Simulation summary

Crystal  System  Method  Remark  Result
Re6 cluster on freestanding monolayer MoS2 with one in 16 top S atoms missing  lowest form found, unreacted with the surface  HSE06+D3(BJ)//r2SCAN+rVV10  the same calculation in r2SCAN+rVV10 missed its lab check; each separated part has a vacancy of its own; rests on an intact structure that is metastable against reacting with the surface  energy to split into adsorbed clusters of 4 and 2 atoms 1.41 eV
a 6-atom Fe cluster on β-Si3N4(10-10) with 4.5 NH2 and 4.5 NH per nm²  lowest form found, unreacted with the surface  rev-vdW-DF2  the same calculation in r2SCAN+rVV10 missed its lab check; rests on an intact structure that is metastable against reacting with the surface  energy to split into adsorbed clusters of 4 and 2 atoms 3.27 eV; energy to split into adsorbed clusters of 3 and 3 atoms 3.81 eV
a 6-atom Ti cluster on monolayer MoTe2  lowest form found, unreacted with the surface  r2SCAN+rVV10  this method missed its lab check; rests on an intact structure that is metastable against reacting with the surface  energy to split into adsorbed clusters of 4 and 2 atoms 2.97 eV
a 6-atom Al cluster on bare rutile TiO2(110)  lowest form found, unreacted with the surface  r2SCAN+rVV10  this method missed its lab check; a much lower form counts as reacted only by a slightly stretched bond; includes a change of depth between the clusters; rests on an intact structure that is metastable against reacting with the surface; depends on the slab's thickness  energy to split into adsorbed clusters of 4 and 2 atoms -5.48 eV; energy to split into adsorbed clusters of 3 and 3 atoms -5.39 eV